r²SCAN gives YHg intermetallic [No. 221] an ε′(633 nm) of 2.9 and a dielectric loss factor ε″ at 633 nm wavelength of 17.